compound, system, functional, remark, result
amorphous InGaZnO4 of low density (4.75 g/cm³), "random O atom, defect-free", r2SCAN with half a core hole, such values missed their lab check; a learned potential made the glass, "mean O K-edge onset energy of the 4 sites coordinated by 1 In and 2 Ga (at a cross section of 0.25 Mb, 1 eV broadening, aligned to the experimental ZnO peak) 532.40 eV; mean O K-edge NEXAFS onset of the 8 sites having 1 In, 1 Ga and 1 Zn as bonded neighbours (threshold of 0.25 Mb, spectra broadened by 1 eV and calibrated to the experimental peak of ZnO) 531.65 eV; mean O K-edge onset energy of the 3 sites coordinated by 1 In and 2 Zn (at a cross section of 0.25 Mb, 1 eV broadening, aligned to the experimental ZnO peak) 531.56 eV; intensity-weighted mean energy of O K-edge absorption in the 528–548 eV range, averaged over 32 sites, with spectra broadened by 1 eV and calibrated to the measured peak of ZnO 538.82 eV; centre of gravity of the oxygen K-edge X-ray absorption from 528 to 548 eV, with 1 eV broadening and the energy scale set by the measured ZnO peak, smallest of 32 site values 538.20 eV; center of gravity of the O K-edge absorption spectrum between 528 and 548 eV (broadened by 1 eV, calibrated against the measured peak of ZnO, highest of 32 sites) 539.24 eV"
amorphous In-Ga oxide (In:Ga = 3:1), "O atom (neighbours In at 2.12 Å (which has 5 O), In at 2.15 Å (5 O), In at 2.20 Å (5 O), In at 2.27 Å (6 O)), defect-free, quenched sample 4, 1 eV broadening, energy scale calibrated to ZnO's measured peak", r2SCAN with half a core hole, such values missed their lab check; a learned potential made the glass, "O K-edge onset energy (σ = 0.25 Mb) 531.62 eV; intensity-weighted mean energy of the O K-edge absorption (528–548 eV) 538.33 eV; 1st peak energy in O K-XANES (of 3 peaks) 533.2 eV; E_peak (O K-edge XAS, 2nd of 3 peaks) 535.9 eV; O K-edge XANES peak position (peak 3 of 3) 538.7 eV"
a-In–Ga–Zn–O with cation ratio In:Ga:Zn = 3:1:2, "O atom (neighbours In at 2.08 Å (which has 6 O), In at 2.14 Å (5 O), In at 2.15 Å (5 O), In at 2.63 Å (5 O); 2.65 Å from the defect) at an O vacancy (charge 0; the missing O was bonded to 3 In; nearest metals In at 1.8 Å, In at 1.8 Å, In at 2.1 Å, Ga at 3.6 Å and Zn at 3.7 Å), broadening width 1 eV, energies corrected to reproduce the experimental peak in ZnO", r2SCAN with a full core hole, such values missed their lab check; a learned potential made the glass, "O K-edge onset energy (σ = 0.25 Mb) 531.10 eV; intensity-weighted mean energy of the O K-edge absorption (528–548 eV) 538.20 eV; 1st peak energy in O K-XANES (of 2 peaks) 533.0 eV; E_peak (O K-edge XAS, 2nd of 2 peaks) 535.9 eV"
amorphous In-Ga-Zn oxide (In:Ga:Zn = 5:1:3), "O atom (neighbours Zn at 1.92 Å (which has 4 O), In at 2.04 Å (6 O), In at 2.06 Å (6 O)), defect-free, quenched sample 4, 1 eV broadening, energy scale calibrated to ZnO's measured peak", r2SCAN with half a core hole, such values missed their lab check; a learned potential made the glass, "O K-edge onset energy (σ = 0.25 Mb) 531.27 eV; intensity-weighted mean energy of the O K-edge absorption (528–548 eV) 538.66 eV; 1st peak energy in O K-XANES (of 4 peaks) 533.4 eV; E_peak (O K-edge XAS, 2nd of 4 peaks) 537.0 eV; O K-edge XANES peak position (peak 3 of 4) 540.5 eV; position of the 4th of 4 absorption peaks at the O K edge 547.0 eV"